DFT results

r2SCAN+rVV10 run on Rb2PmBiS4 (space group P2/m) finished: electron density-of-states effective mass = 0.63 m_0, effective density of states for electrons at T = 300 K = 1.3e+19 cm^-3, energy of the next conduction band above the lowest one = 0.37 eV, hole effective mass m_p* = 0.79 m_0, hole DOS effective mass = 1.2 m_0, valence band effective density of states N_v at 300 K = 3.5e+19 cm^-3
r2SCAN+rVV10 run on antifluorite K2Se (space group Fm-3m) finished: electron density-of-states effective mass = 0.34 m_0, effective density of states for electrons at T = 300 K = 4.9e+18 cm^-3, energy of the next conduction band above the lowest one = 3.17 eV, hole effective mass m_p* = 18 m_0, hole DOS effective mass = 39 m_0, valence band effective density of states N_v at 300 K = 6.2e+21 cm^-3
r2SCAN+U+rVV10 run on LiTlMoCl6 (space group C2) finished: electron density-of-states effective mass = 2.0 m_0, effective density of states for electrons at T = 300 K = 7.1e+19 cm^-3, energy of the next same-spin conduction band above the lowest conduction band = 2.13 eV, absolute energy difference between the majority- and minority-spin conduction band edges = 1.30 eV, hole effective mass m_p* = 1.4 m_0, hole DOS effective mass = 1.6 m_0
r2SCAN+rVV10 run on ICl3 (space group P-1) finished: electron density-of-states effective mass = 1.8 m_0, effective density of states for electrons at T = 300 K = 6.2e+19 cm^-3, energy of the next conduction band above the lowest one = 0.21 eV, hole effective mass m_p* = 2.1 m_0, hole DOS effective mass = 2.4 m_0, valence band effective density of states N_v at 300 K = 9.3e+19 cm^-3
r²SCAN run on monoclinic Cs2Au2Hg (space group C2/c, #15) finished: electron density-of-states effective mass = 2.0 m_0, effective density of states for electrons at T = 300 K = 7.3e+19 cm^-3, energy of the next conduction band above the lowest one = 0.39 eV, hole effective mass m_p* = 0.49 m_0, hole DOS effective mass = 0.56 m_0, valence band effective density of states N_v at 300 K = 1.1e+19 cm^-3
r²SCAN run on MgZn3O4 (space group Pmn21) finished: electron density-of-states effective mass = 0.26 m_0, effective density of states for electrons at T = 300 K = 3.4e+18 cm^-3, energy of the next conduction band above the lowest one = 4.16 eV, hole effective mass m_p* = 2.6 m_0, hole DOS effective mass = 3.7 m_0, valence band effective density of states N_v at 300 K = 1.8e+20 cm^-3
r²SCAN run on rhombohedral K4Pb3O8 (space group R-3m, #166) finished: electron density-of-states effective mass = 0.41 m_0, effective density of states for electrons at T = 300 K = 6.6e+18 cm^-3, energy of the next conduction band above the lowest one = 2.18 eV, hole effective mass m_p* = 5.4 m_0, hole DOS effective mass = 13 m_0, valence band effective density of states N_v at 300 K = 1.2e+21 cm^-3
r2SCAN+rVV10 run on monoclinic C8H7BrO4 (space group P2_1/c, #14) finished: electron density-of-states effective mass = 2.6 m_0, effective density of states for electrons at T = 300 K = 1.1e+20 cm^-3, energy of the next conduction band above the lowest one = 0.00 eV, hole effective mass m_p* = 5.7 m_0, hole DOS effective mass = 4.7 m_0, valence band effective density of states N_v at 300 K = 2.5e+20 cm^-3
r²SCAN run on cubic LiGdAuIn (space group F-43m, #216) finished: electron density-of-states effective mass = 0.93 m_0, effective density of states for electrons at T = 300 K = 2.2e+19 cm^-3, energy of the next same-spin conduction band above the lowest conduction band = 0.00 eV, hole effective mass m_p* = 0.32 m_0, hole DOS effective mass = 1.3 m_0, valence band effective density of states N_v at 300 K = 3.8e+19 cm^-3
r2SCAN+U+rVV10 run on monoclinic Ag3VCl7 (space group Cm, #8) finished: electron density-of-states effective mass = 4.2 m_0, effective density of states for electrons at T = 300 K = 2.2e+20 cm^-3, energy of the next same-spin conduction band above the lowest conduction band = 0.12 eV, absolute energy difference between the majority- and minority-spin conduction band edges = 1.24 eV, hole effective mass m_p* = 3.3 m_0, hole DOS effective mass = 6.2 m_0
r2SCAN+rVV10 run on orthorhombic Rb2BeHfSe4 (space group Fddd, #70) finished: electron density-of-states effective mass = 1.7 m_0, effective density of states for electrons at T = 300 K = 5.8e+19 cm^-3, energy of the next conduction band above the lowest one = 0.00 eV, hole effective mass m_p* = 1.1 m_0, hole DOS effective mass = 1.5 m_0, valence band effective density of states N_v at 300 K = 4.6e+19 cm^-3
r²SCAN run on tetragonal Y2Si3O3N4 (space group P-42_1m, #113) finished: electron density-of-states effective mass = 0.72 m_0, effective density of states for electrons at T = 300 K = 1.5e+19 cm^-3, energy of the next conduction band above the lowest one = 0.43 eV, hole effective mass m_p* = 1.8 m_0, hole DOS effective mass = 1.9 m_0, valence band effective density of states N_v at 300 K = 6.4e+19 cm^-3
r²SCAN run on hexagonal Sr2Ag2AsP (space group P-6m2, #187) finished: electron density-of-states effective mass = 0.072 m_0, effective density of states for electrons at T = 300 K = 4.8e+17 cm^-3, energy of the next conduction band above the lowest one = 0.54 eV, hole effective mass m_p* = 0.19 m_0, hole DOS effective mass = 0.38 m_0, valence band effective density of states N_v at 300 K = 5.9e+18 cm^-3
r²SCAN run on RaBe2H6 (space group C2/c) finished: electron density-of-states effective mass = 0.64 m_0, effective density of states for electrons at T = 300 K = 1.3e+19 cm^-3, energy of the next conduction band above the lowest one = 1.22 eV, hole effective mass m_p* = 1.6 m_0, hole DOS effective mass = 2.9 m_0, valence band effective density of states N_v at 300 K = 1.3e+20 cm^-3
r2SCAN+rVV10 run on monoclinic C4S6 (space group P2_1/c, #14) finished: electron density-of-states effective mass = 4.5 m_0, effective density of states for electrons at T = 300 K = 2.4e+20 cm^-3, energy of the next conduction band above the lowest one = 0.00 eV, hole effective mass m_p* = 2.4 m_0, hole DOS effective mass = 3.7 m_0, valence band effective density of states N_v at 300 K = 1.8e+20 cm^-3
r2SCAN+rVV10 run on orthorhombic RbZnPuSe3 (space group Cmcm, #63) finished: electron density-of-states effective mass = 4.5 m_0, effective density of states for electrons at T = 300 K = 2.4e+20 cm^-3, energy of the next same-spin conduction band above the lowest conduction band = 0.07 eV, absolute energy difference between the majority- and minority-spin conduction band edges = 0.98 eV, hole effective mass m_p* = 1.1 m_0, hole DOS effective mass = 1.5 m_0